Computed values

Hf3ZrO8 [Pmm2], substitutional Ta impurity at the Hf site (Ta_Hf) (site 2 of 2), 1 in 6 by DFT (PBE) → lattice constant a 3.596 Å, lattice constant b 7.205 Å, lattice constant c 5.229 Å, mean distance from the doped site to its 4 nearest neighbours 2.008 Å, change in volume per atom -0.145 %
Mg6AgIn [P4/mmm] by DFT (PBE) (remark: doubtful: the k-mesh, or the interpolation on it, may be too coarse) → lattice constant a 4.475 Å, lattice constant c 8.641 Å